DFT results

Formula; Symmetry; Case; Method; Result
orthorhombic CuIr4Ca2Ge3; C222; Si atom occupying a Ge lattice site (SiGe) (4-fold site), substitution level 1/9; DFT-PBEsol; average DOS within approximately ±0.4 eV of the Fermi level 0.397 states/eV per atom
A15 AlV3; -; Re atom occupying an Al lattice site (Re_Al), substitution level 1/8; DFT-PBEsol; average DOS within approximately ±0.4 eV of the Fermi level 1.325 states/eV per atom
hexagonal AlCrZrC; P-6m2; -; v2-sregTM; "average DOS within approximately ±0.4 eV of the Fermi level 0.512 states/eV per atom; spin polarization around the Fermi energy 21.60 %; maximum local spin moment 1.922 μB"
Hf2Zr2O; P4/mmm; neutral Hf vacancy (12-fold site), 40-atom cell; r²SCAN+SOC; average DOS within approximately ±0.4 eV of the Fermi level 0.755 states/eV per atom
hexagonal Sc4P3Te; P63/mmc; Se atom occupying a P lattice site (SeP) (site 1 of 2), substitution level 1/18; DFT (LDA); average DOS within approximately ±0.4 eV of the Fermi level 0.312 states/eV per atom
tetragonal NiPdGe; P4/nmm; neutral Pd on the Ni site (PdNi), 24-atom supercell; DFT-r2SCAN; average DOS within approximately ±0.4 eV of the Fermi level 0.204 states/eV per atom
1T-TiSe2; -; Y atom occupying a Ti lattice site (YTi), substitution level 1/9; r²SCAN+D3(BJ); average DOS within approximately ±0.4 eV of the Fermi level 0.201 states/eV per atom
tetragonal Nb2Ti2CN3; P4mm; neutral C on the N site (CN) (site 3 of 3), 32-atom supercell; r²SCAN+SOC; average DOS within approximately ±0.4 eV of the Fermi level 0.407 states/eV per atom
hexagonal In3Hf10Sb3; P-62m; Ga atom occupying an In lattice site (GaIn), substitution level 1/6; DFT-r2SCAN; average DOS within approximately ±0.4 eV of the Fermi level 0.565 states/eV per atom
trigonal Sn2PdPt3La2; P3m1; neutral vacant La site (VLa) (8-fold site), 32-atom supercell; DFT-r2SCAN; average DOS within approximately ±0.4 eV of the Fermi level 0.518 states/eV per atom
monoclinic Pd9SrBa2; C2/m; neutral interstitial Ba (Ba_i), 36-atom supercell; DFT-HSE06; average DOS within approximately ±0.4 eV of the Fermi level 0.387 states/eV per atom
L12 Co3V; -; Pb atom occupying a Co lattice site (Pb_Co), substitution level 1/24; TASK; average DOS within approximately ±0.4 eV of the Fermi level 0.849 states/eV per atom
trigonal NbTi5C2N4; P3m1; neutral vacant N site (VN) (site 2 of 4), 48-atom supercell; DFT-PBEsol; average DOS within approximately ±0.4 eV of the Fermi level 0.344 states/eV per atom
tetragonal Al3InAu4Ca2; P-4m2; neutral vacant Al site (VAl) (5-fold site), 30-atom supercell; r²SCAN+SOC; average DOS within approximately ±0.4 eV of the Fermi level 0.408 states/eV per atom
tetragonal Ga4InAu3Ca2; P-4m2; Zn atom occupying an In lattice site (ZnIn), substitution level 1/4; DFT-PBEsol; average DOS within approximately ±0.4 eV of the Fermi level 0.395 states/eV per atom
orthorhombic GaCu8SiGe; Imm2; -; DFT-PBEsol; "average DOS within approximately ±0.4 eV of the Fermi level 0.270 states/eV per atom; mixing enthalpy with respect to Immm Cu8GaGe2 and Immm Cu8GaSi2 -0.034 meV/atom"